{"compound": "NiSi2P3", "space_group": "Imm2", "system": "(010) surface, 11.1 Å film", "method": "DFT (r2SCAN)", "remark": "doubtful: it includes the strain energy of another functional's geometry", "surface energy σ [J m-2]": 1.01}
{"compound": "Pd(111)", "system": "9.1 Å thick film", "method": "DFT (r2SCAN)", "remark": "doubtful: it includes the strain energy of another functional's geometry", "surface energy σ [J m-2]": 1.49, "lab value": "Pd (fcc, Fm-3m): mean surface energy 2.1 J/m²"}
{"compound": "SnHfO4(010)", "space_group": "Cmmm", "system": "3.5 Å thick film", "method": "DFT (PBEsol)", "remark": "doubtful: it includes the strain energy of another functional's geometry", "surface energy σ [J m-2]": 2.11}
{"compound": "NiPtSi2(100)", "space_group": "Pmn21", "system": "5.3 Å thick film", "method": "DFT (PBE)", "surface energy σ [J m-2]": 1.55}